Simulation summary

compound, symmetry, case, functional, remark, result
diamond cubic Si, Fd-3m, "Ag on Si's site next to interstitial H, net spin 2 μB at charge 0 and 1 μB at charge -1", DFT-HSE06, the spin is unsure, ΔQ (0/-1) 3.04 amu^½ Å; maximum ionic displacement between the 0 and -1 charge states 0.36 angstrom
C2H4 adsorbed on Mo/N-terminated β-Mo2N(001), -, -, optB88-vdW//rev-vdW-DF2, the same calculation in rev-vdW-DF2 missed its lab check, adsorption energy E_ads (negative = bound) -1.41 eV; formation energy ΔEf with respect to gaseous CH4 and H2 0.90 eV